Calculated properties

| Compound | Symmetry | Method | Result |
|---|---|---|---|
| Sc3Ni7B2 | R-3m | r²SCAN | resistivity times mean free path along worst axis 15.6 ×10⁻¹⁶ Ω m² |
| Mg2ZnSn2 | Ibam | r²SCAN | resistivity times mean free path along worst axis 20.3 ×10⁻¹⁶ Ω m² |
| Ta2PtTe7 | C2/m | r2SCAN+rVV10 | resistivity times mean free path along worst axis 354 ×10⁻¹⁶ Ω m² |
| Cu5ZnAl2 | I41/amd | r²SCAN | resistivity times mean free path along worst axis 9.03 ×10⁻¹⁶ Ω m² |
| TiCrGaC | P-3m1 | r²SCAN | resistivity times mean free path along worst axis 767 ×10⁻¹⁶ Ω m² |
| SrPtGa4 | Cmcm | r²SCAN | resistivity times mean free path along worst axis 24.7 ×10⁻¹⁶ Ω m² |
| Sr2CaMg3 | P4/mmm | r²SCAN | resistivity times mean free path along worst axis 14.5 ×10⁻¹⁶ Ω m² |
| PrNiB4 | I4/mmm | r²SCAN | resistivity times mean free path along worst axis 23.1 ×10⁻¹⁶ Ω m² |
| Hf2Ni2Bi | P4/mbm | r²SCAN | resistivity times mean free path along worst axis 34.2 ×10⁻¹⁶ Ω m² |
| Ho3Pd4Ge4 | Immm | r²SCAN | resistivity times mean free path along worst axis 24.8 ×10⁻¹⁶ Ω m² |
| Ba5In5O12 | P-1 | r²SCAN | resistivity times mean free path along worst axis 242 ×10⁻¹⁶ Ω m² |
| MgPtAsO6 | P-31c | r²SCAN | resistivity times mean free path along worst axis 51.8 ×10⁻¹⁶ Ω m²; spin polarisation of current -100 % |
| Ag13Al2 | P-1 | r²SCAN | resistivity times mean free path along worst axis 13.0 ×10⁻¹⁶ Ω m² |
| VMn4Co10Si5 | R-3m | r²SCAN | resistivity times mean free path along worst axis 53.2 ×10⁻¹⁶ Ω m²; spin polarisation of current 100 % |
| SrNiPdSi2 | I-4m2 | r²SCAN | resistivity times mean free path along worst axis 12.3 ×10⁻¹⁶ Ω m² |
| Ba3Pt | Cmcm | r2SCAN+rVV10 | resistivity times mean free path along worst axis 52.7 ×10⁻¹⁶ Ω m² |
| YCu9In2 | R-3m | r²SCAN | resistivity times mean free path along worst axis 15.0 ×10⁻¹⁶ Ω m² |
| LaZr | Pbcm | r²SCAN | resistivity times mean free path along worst axis 20.6 ×10⁻¹⁶ Ω m² |
| Ti4AgGaC2 | P6_3/mmc | r²SCAN | resistivity times mean free path along worst axis 58.3 ×10⁻¹⁶ Ω m²; spin polarisation of current 5 % |
| Y3Zr2TaN6 | C2/m | r²SCAN | resistivity times mean free path along worst axis 13.2 ×10⁻¹⁶ Ω m² |
| Y2PtZn2 | C2/m | r²SCAN | resistivity times mean free path along worst axis 27.6 ×10⁻¹⁶ Ω m² |
| ScHfZr2As4 | P2/m | r²SCAN | resistivity times mean free path along worst axis 15.7 ×10⁻¹⁶ Ω m² |
| LaRh2Zn2B | P4/mmm | r²SCAN | resistivity times mean free path along worst axis 30.5 ×10⁻¹⁶ Ω m² |
| AuGeTe | Pca21 | r²SCAN | resistivity times mean free path along worst axis 21.7 ×10⁻¹⁶ Ω m² |
| Cu2Ag3Au8 | P2/m | r²SCAN | resistivity times mean free path along worst axis 14.9 ×10⁻¹⁶ Ω m² |
| Sc3HfNi4 | I4/mmm | r²SCAN | resistivity times mean free path along worst axis 9.35 ×10⁻¹⁶ Ω m² |
| CaYAu5Ga2 | P4/mmm | r²SCAN | resistivity times mean free path along worst axis 15.1 ×10⁻¹⁶ Ω m² |
| MnCr2GeTe6 | R3 | r2SCAN+rVV10 | resistivity times mean free path along worst axis 58.8 ×10⁻¹⁶ Ω m²; spin polarisation of current 41 % |
| Pd5Zn3 | Cmmm | r²SCAN | resistivity times mean free path along worst axis 15.2 ×10⁻¹⁶ Ω m² |
| NiAu3Bi8 | R-3 | r2SCAN+rVV10 | resistivity times mean free path along worst axis 15.5 ×10⁻¹⁶ Ω m² |
| Y11Rh4Zn9 | Cmmm | r²SCAN | resistivity times mean free path along worst axis 47.8 ×10⁻¹⁶ Ω m² |
| Ca2Pd3AgAl4 | P-4m2 | r²SCAN | resistivity times mean free path along worst axis 19.9 ×10⁻¹⁶ Ω m² |